Computed values

Q: What does PET-OMat-S (machine-learned potential) give for Sc2InAlN4 (P2/m)?
A: The mean atomic volume is 11 Å³ per atom.